r2SCAN+U gives CaInMo2O8 [I-4, tetragonal] (remark: has imaginary modes) a min. phonon freq. (imag. as negative) of -13 cm⁻¹, a phonon cutoff frequency of 880 cm⁻¹ and a highest zone-centre LO frequency of 880 cm⁻¹.